{"formula": "the reaction H2O* → OH* + H* on Rh(111) precovered with 1.9 (MeCp) per nm²", "case": "1.57 nm² cell", "xc": "harmonic transition-state theory on optB88-vdW//rev-vdW-DF2", "remark": "the same calculation in rev-vdW-DF2 missed its lab check on clean surfaces' barriers", "decadic logarithm of the forward rate coefficient in s⁻¹ at 200 °C": 4.8, "decadic logarithm of the forward rate coefficient in s⁻¹ at 300 °C": 6.0, "decadic logarithm of the forward rate coefficient in s⁻¹ at 400 °C": 6.8, "log10 of the reverse rate constant in s⁻¹ at 300 °C, per site at unit coverages": 6.7, "base-10 logarithm of the reaction probability per incident gas molecule at 300 °C, if not blocked by the layer": -4.3}
{"formula": "reaction Ir(MeCp)(chd)* → Ir(cyclo[C(CH2)CHCHCHCH])(chd)* + H* on Ir(211) precovered with 1.6 (MeCp) per nm²", "case": "1.82 nm² cell, chd: 1,3-cyclohexadiene", "xc": "harmonic transition-state theory on rev-vdW-DF2", "remark": "this method missed its lab check on clean surfaces' barriers; an adsorbate's ring lies on the surface, and has nearly left its metal; may be too fast, as any rise to the separated fragments isn't counted", "decadic logarithm of the forward rate coefficient in s⁻¹ at 200 °C": 5.1, "decadic logarithm of the forward rate coefficient in s⁻¹ at 300 °C": 6.7, "decadic logarithm of the forward rate coefficient in s⁻¹ at 400 °C": 7.8}
{"formula": "adsorbed Ru(CO)5 splitting into adsorbed Ru(CO)4 and adsorbed CO on the Al-terminated (100) facet of RuAl, precovered with 6.2 CH3 nm⁻²", "case": "1.61 nm² cell", "xc": "harmonic transition-state theory on rev-vdW-DF2", "remark": "this method missed its lab check on clean surfaces' barriers; may be too fast, as any rise to the separated fragments isn't counted", "decadic logarithm of the forward rate coefficient in s⁻¹ at 200 °C": 1.9, "decadic logarithm of the forward rate coefficient in s⁻¹ at 300 °C": 3.8, "decadic logarithm of the forward rate coefficient in s⁻¹ at 400 °C": 5.1, "base-10 logarithm of the reaction probability per incident gas molecule at 300 °C, if not blocked by the layer": -10.1}
{"formula": "reaction Sc(Cp)* → Sc(cyclo[CCHCHCHCH])* + H* on Al/Sc-terminated Al3Sc(111) precovered with 6.9 Sc per nm²", "case": "1.16 nm² cell", "xc": "harmonic transition-state theory on RPBE//rev-vdW-DF2", "remark": "the program warned about an electronic state", "decadic logarithm of the forward rate coefficient in s⁻¹ at 200 °C": 5.0, "decadic logarithm of the forward rate coefficient in s⁻¹ at 300 °C": 6.2, "decadic logarithm of the forward rate coefficient in s⁻¹ at 400 °C": 7.1, "log10 of the reverse rate constant in s⁻¹ at 300 °C, per site at unit coverages": 1.6}